Simulation summary

- CaPtGeSi2 (I4mm): DFT (PBEsol) formation energy -0.68 eV per atom
- TaAg<sub>5</sub>Pt<sub>3</sub> (No. 44): TM formation energy -0.07 eV per atom
- Mg3ZnSe4 (P-43m): HSE06 hybrid DFT formation energy -1.27 eV per atom
- Ge<sub>4</sub>C (No. 166): PET-MAD-S 1.6 (machine-learned potential) formation energy 0.48 eV per atom
- Mn5Co (Cmmm): SOGGA (remark: doubtful: it includes the strain energy of another functional's geometry) formation energy 0.01 eV per atom
- RuP3 (P-1): DFT (PBEsol) formation energy -0.61 eV per atom
- ZrBr<sub>2</sub>I<sub>2</sub> (No. 15): r2SCAN+D3(BJ) formation energy -1.59 eV per atom
- SrZn<sub>2</sub> (No. 194): GAM (remark: doubtful: it includes the strain energy of another functional's geometry) formation energy 0.04 eV per atom
- Sc<sub>2</sub>NiIn<sub>2</sub>Sn<sub>4</sub> (No. 65): PET-OMat-S (machine-learned potential) formation energy -0.36 eV per atom
- LiAgAl<sub>2</sub>Sn<sub>2</sub>Se<sub>8</sub> (No. 44): vdW-DF-cx (remark: doubtful: it includes the strain energy of another functional's geometry) formation energy -0.61 eV per atom
- Ru<sub>3</sub>Ir (No. 187): OFR2 (remark: doubtful: it includes the strain energy of another functional's geometry) formation energy -0.03 eV per atom
- Pd<sub>4</sub>Pt<sub>2</sub>AlIn (No. 139): SevenNet-0 (machine-learned potential) formation energy -0.54 eV per atom
- Fe13Ga3 (Amm2): BEEF-vdW (remark: doubtful: it includes the strain energy of another functional's geometry) formation energy -0.08 eV per atom
- Mg<sub>2</sub>Fe<sub>3</sub>P (No. 166): DFT (PBEsol) (remark: not the ground state) formation energy -0.24 eV per atom
- Ti<sub>6</sub>AlInO<sub>2</sub> (No. 38): DFT (PBEsol) formation energy -1.30 eV per atom
- Sc3RhGaAl2Sn2 (Amm2): PET-OMat-S (machine-learned potential) formation energy -0.69 eV per atom